DFT results

[r2SCAN meta-GGA] Ga4Ti7O16 [R-3m] (remark: the magnetic order is undecided): total magnetic moment per atom = 0.0 μB/atom
[r2SCAN meta-GGA] BaSrGe [Pnma], (001) surface: VBM depth below vacuum = 2.0 eV
[r2SCAN+rVV10] copper metavanadate (CuV2O6) [Cmce]: G = 49 GPa, Young modulus = 117 GPa
[r2SCAN meta-GGA] Mg16Sb8N23F [P1]: volume per atom = 14 Å³/atom